* GaAl2PAs2 (Immm, No. 71), (100) facet, 7.2-Å-thick slab: DFT (r2SCAN) average nearest-neighbor distance 2.402 Å, slab thickness between the outermost nuclei 6.232 Å, minimum atomic pair distance r_min 2.328 Å
* Dy2AuAl6Si4 (R-3m, No. 166): v2-sregTM (remark: not the ground state) net magnetization 0.69 μB/atom
* Ca2LaCu (P4mm), (110) surface, 7.6 Å film: vdW-DF3-opt1 density of states N(E) averaged over approximately E_F ± 0.2 eV 1.404 states/eV per atom
* YZr3Al8 (P3m1, No. 156), substitutional Ti on the Zr site (Ti_{Zr}) (next to 12 Al, 3 Y and 1 Zr), with 11.1% titanium: DFT (PBEsol) density of states N(E) averaged over approximately E_F ± 0.4 eV 0.439 states/eV per atom